Computed values

1. L21 Cu2InY(100) slab, outermost layer YIn, subsurface 2 Cu: r2SCAN work function 3.58 eV
2. AgCdCuS4Si(112) slab (space group I-4, No. 82), outermost layer S, subsurface AgCuCdSi, from the bulk band edges: r2SCAN electron affinity 5.27 eV
3. wurtzite CuI(21-30) slab (space group P63mc, No. 186), outermost layer CuI, subsurface CuI, from the bulk band edges: r2SCAN+rVV10 ionization energy 5.01 eV; vs experiment: CuI (F-43m): ionisation energy = 6 eV (photoemission threshold)
4. IrMg3Pd2Y3(11-20) slab (space group P-62m, No. 189), outermost layer half a layer of Mg, subsurface 2 Mg: r2SCAN work function 3.42 eV